Computed values

PBEsol predicts that MgHg3S4 in I-42m (temperature: 300) has a lattice thermal conductivity along c at 300 K by the Boltzmann equation in PBEsol of 0.91 W/(m K).
Boltzmann equation in r2SCAN gives BaGa4O7 in Pnma a share of the lattice thermal conductivity that is tunnelling between modes at 300 K by the Boltzmann equation in r2SCAN of 34.82 % and a mean width of the phonons, as a share of their frequency, at 300 K by the Boltzmann equation in r2SCAN of 3.09 %.
r2SCAN+rVV10 predicts that YAsS in Pnma has a density of 5.27 g/cm³, an energy above competing phases of -81 meV/atom, a cohesive energy of 5.33 eV/atom and a states at Fermi level of 0.01 per eV per atom.
r2SCAN predicts that orthorhombic perovskite strontium stannate in Pnma has a share of Sn s in the conduction edge of 43.8 %.
r2SCAN predicts that CoCu3Al6 in P3m1 has a shear modulus of 90 GPa and a Young's modulus of 218 GPa.
r2SCAN+rVV10 predicts that HoGaO3 in Pnma has a volume of 10.8 Å³/atom.
r2SCAN gives Y5Co19P12 in P-62m a width of the hyperbolic range of photon energy of 0.00 eV, a chroma C* of 4, a lightness L* of 77, a redness a* of 0.00, a yellowness b* of 4 and a least plasma energy over polarisations of 0.78 eV.
r2SCAN predicts that marcasite-type RuP2 in Pnnm has a formation energy of -0.69 eV/atom.
r2SCAN gives Y9Sc2Ga3S21 in R3 (temperature: 300) a lattice thermal conductivity in its best direction at 300 K by the Boltzmann equation in r2SCAN of 1.87 W/(m K), a mean lattice thermal conductivity with one isotope of each element at 300 K by the Boltzmann equation in r2SCAN of 1.59 W/(m K), a share of the heat-carrying phonons' scattering that is by four-phonon collisions at 300 K by the Boltzmann equation in r2SCAN of 4.2 %, a free path beyond which half of the heat is carried at 300 K by the Boltzmann equation in r2SCAN of 54.1 nm, a lattice thermal conductivity along a at 300 K by the Boltzmann equation in r2SCAN of 1.46 W/(m K) and a lattice thermal conductivity along b at 300 K by the Boltzmann equation in r2SCAN of 1.46 W/(m K).
r2SCANh predicts that HfV2O6 in Pbcn has a computed band gap of 1.46 eV.
r2SCAN gives the (201) facet of HoScOs in Pnma a work function of 3.19 eV.
r2SCAN gives TaPd9Sn2 in P4/mmm a formation energy of -0.50 eV/atom.
r2SCAN predicts that CdBeS2 in I-42d has a bulk modulus of 76 GPa.
r2SCAN+rVV10 predicts that Ba2Mo3O10 in C2/m has a shear modulus of 61 GPa and a Young's modulus of 156 GPa.
r2SCAN0, of the electrons alone, at long wavelengths gives Sr2Ge3O8 in C2/m a birefringence of 0.064 and a refractive index of 1.773.
r2SCAN+U predicts that CuCo2(PO4)2 in P2_1/c has a net magnetic moment of 0.00 μB/atom.